compound  space group  case  method  remark  result  lab value
interstitial Ru atom in organosilicate glass (SiCOH) with CH3:Si = 1:1  -  mean over cells' lowest sites  r2SCAN+rVV10 on r2SCAN geometries  not checked against measurements; the glass is a bond-switching model  E(2+/+) - E_VBM 0.83 eV; E(+/0) - E_VBM 2.16 eV; E(0/−) - E_VBM 4.62 eV  -
c-indium oxide  -  Co_In, in its lowest form at each charge  HSE06 hybrid DFT  its two charges lie on unlike sites or axes; not checked against measurements  E(0/−) - E_VBM 2.07 eV; rate of change with pressure of ET − EV for the (0/-1) level 28 meV/GPa; d(EC − ET)/dp, 0/-1 level 9 meV/GPa  -
H interstitial inside the layer of free-standing monolayer 2H-WS₂  -  -  r2SCAN+rVV10  the same atoms are lower as another defect; such values missed their lab check  E(+/0) - E_VBM 1.36 eV; E_CBM - E(+/0) 0.62 eV; vacuum-aligned ε(+1/0) -4.59 eV  -
β-silicon nitride  -  Se_N, on the N site with 3 Si neighbours at a mean 1.74 Å, net spin 0 μB at charge +1 and 1 μB at charge 0, in a metastable form at charge 0  r2SCAN meta-GGA  one charge is never the lowest (negative U); this method missed its lab check  E(+/0) - E_VBM 3.86 eV; E_CBM - E(+/0) 1.13 eV  -
alpha-beryllium oxide  -  Moᵢ  HSE06 hybrid DFT  a lower state may be missing; less sure for a partly filled d or f shell; the host's gap may be too narrow; this method missed its lab check  E(3+/2+) - E_VBM 3.70 eV; E_CBM - E(3+/2+) 5.87 eV; E(2+/+) - E_VBM 4.60 eV; E_CBM - E(2+/+) 4.97 eV; E(+/0) - E_VBM 6.11 eV; E_CBM - E(+/0) 3.45 eV  -
substitutional N at the O site in amorphous InGaZnO₄ quenched at 3 K/ps  -  at an O site originally bonded to In at 2.06 Å, In at 2.09 Å, In at 2.10 Å  HSE06 hybrid DFT  a learned potential made the glass; not checked against measurements, and a related check on crystals missed; one site in one model  E(+/−) - E_VBM 1.84 eV  -
tetragonal BaTiO3  P4mm  Si on O's site, on the 1b site with 2 Ti neighbours at a mean 2.05 Å  r2SCAN with HSE06 band edges + a hydrogenic model with r2SCAN's band mass  the perfect host is probably unstable at 0 K; the host's gap is unsure  E(2+/+) - E_VBM 3.30 eV; E_CBM - E(2+/+) 0.00 eV; E(+/0) - E_VBM 3.31 eV; E_CBM - E(+/0) 0.00 eV  -
diamond cubic silicon  -  vanadium interstitial, in its lowest form at each charge  DD-r2SCAN  the spin is unsure  E(+/0) - E_VBM 0.84 eV; rate of change with pressure of ET − EV for the (+1/0) level -16 meV/GPa; d(EC − ET)/dp, +1/0 level -1 meV/GPa  -
monoclinic hafnium oxide  -  nearest-neighbor Hᵢ–N_O pair, on the O site with 3 Hf neighbours at a mean 2.08 Å, net spin 1 μB at charge +3 and 0 μB at charge +2, in a metastable form at charge +2  HISS  one charge is never the lowest (negative U); it has rearranged away from the named sites; the pair isn't bound at some charges; this method missed its lab check  E(3+/2+) - E_VBM 2.59 eV; E_CBM - E(3+/2+) 3.98 eV  -
Pb_i in amorphous InGaZnO₄  -  mean over cells' lowest sites  DD-PBE0 on r2SCAN geometries  not checked against measurements; a learned potential made the glass  E(4+/2+) - E_VBM 1.24 eV  -
vacancy of P in free-standing monolayer phosphorene  -  -  HSE06 hybrid DFT  depends on the cell's size; such values missed their lab check  E(+/0) - E_VBM -0.21 eV; E_CBM - E(+/0) 1.81 eV; vacuum-aligned ε(+1/0) -5.67 eV  -
zinc blende ZnSe  -  Ni_Zn, net spin 2 μB at charge 0 and 1 μB at charge -1  r2SCAN meta-GGA  this method missed its lab check  E(0/−) - E_VBM 1.51 eV; E_CBM - E(0/−) 0.36 eV  ZnSe (F-43m): defect level above the valence band 1.85 eV (for Ni, single acceptor (0/-)), defect level above the valence band 1.85 eV (for Ni, acceptor (-/0), substitutional on cation site)